## MnAg11O2 in P-3m1
r2SCAN meta-GGA results
mean atomic volume: 16 A^3/atom